DFT results

[scalar-relativistic PBE0] an isolated pair of neutral Cu and Br atoms, lowest electronic state found, relative to the separate atoms (remark: not checked against measurements): E_int at R = 1.2 Å = 37.10 eV, E_int at R = 1.3 Å = 22.17 eV, E_int at R = 1.4 Å = 12.58 eV, E_int at R = 1.5 Å = 6.373 eV, E_int at R = 1.6 Å = 2.383 eV, E_int at R = 1.8 Å = -1.701 eV
[rev-vdW-DF2] CoP (Pnma) (remark: not checked against measurements): E_f (from solid Co and black phosphorus) = -0.61 eV/atom
[r²SCAN] cubic indium oxide, Te dopant on an O site, charge state 0: Bader charge of one In atom 2.5 Å from the defect center = 1.69 e, avg. Bader charge (2 In sites, 2.6 Å from defect center) = 1.77 e, Bader charge of one O atom 2.7 Å from the defect center = -1.28 e, Bader charge of one In atom 2.7 Å from the defect center = 1.72 e, Bader charge of one O atom 3.0 Å from the defect center = -1.29 e, Bader charge of one O atom 3.1 Å from the defect center = -1.28 e
[HSE06 on r2SCAN geometries] amorphous phase of In-Ga-Zn-O with 1:3:6 cation stoichiometry, Zn atom (neighbours O at 1.96, 2.01, 2.16 and 2.20 Å; H at 1.73 Å; nearest metal Ga at 3.09 Å; 1.73 Å from the defect) at an O vacancy holding one H (charge 0; as H on metal; the missing O was bonded to 1 Ga and 2 Zn; nearest metals Ga at 1.7 Å, Zn at 1.8 Å, Zn at 2.2 Å, Zn at 2.6 Å and Ga at 3.2 Å) (remark: a learned potential made the glass; this form is never the stable one in HSE06): site-projected s spin magnetisation (PAW sphere) = 0.009 electrons, l = 1 projected spin population in the atom's PAW augmentation sphere = 0.018 electrons, nd↑ − nd↓ in the atom's PAW sphere = 0.009 electrons